First-principles data

Calculations on the (110) surface of AlY2Zn (P4/mmm) (t_film = 10.0 Å) with PBEsol yield a DOS near EF (about ±0.2 eV) of 0.943 states/eV per atom.